DFT results

r²SCAN+rVV10 predicts that SnAl2Te [I-42d, #122] has a cell volume per atom of 30 A^3/atom. r2SCAN meta-GGA gives Co2Fe4Li5As6 [P2, #3] a bulk elastic modulus of 43 GPa.